Simulation summary

| Compound | Case | Method | Remark | Core-level Sn 3d5/2 binding-energy shift (relative to Sn bonded to 4 N in gaseous Sn(NMe2)4) [eV] |
|---|---|---|---|---|
| Cl/Si(100)-(2×1) (1 ML, one Cl per dimer atom) | Sn atom (in C4H12N2Sn; bonded to 2 N, and to 2 Cl of the surface) of reacted Sn(NMe2)4 (split into C4H12Cl2N2Sn (with Cl2 from the slab, with no bond to the surface) and 2 × C2H6N (on Si)), surface coverage 0.85 nm⁻² | PBEsol ΔSCF on r2SCAN+rVV10 geometries | not checked against measurements; other products may be lower; less sure, as electrons probably drifted into a level that the hole pulls down | 0.55 |
| non-crystalline SiO₂ carrying 4.1 OH per nm² of surface | Sn atom (in C4H12N2Sn; bonded to 2 N, and to 2 O of the surface) of the adsorbed product of the step O-H* + O-Sn(NMe2)3* → (O)2Sn(NMe2)2* + HNMe2 (earlier: Sn(NMe2)4 binds at O-H and loses NMe2 as HNMe2), surface coverage 0.69 nm⁻² | PBEsol ΔSCF on r2SCAN+rVV10 geometries | not checked against measurements; one small patch, and a learned potential made the glass; the surface is metastable, as it has a lower form; the product may have lower forms | 1.68 |